With r2SCAN meta-GGA, we obtain for ordered Mg0.6Zn0.4O (#12) an E_form of -2.40 eV/atom.
Calculations on ordered InP0.25As0.75 (#25) with PET-OMat-S (machine-learned potential) yield an E_form of -0.23 eV/atom.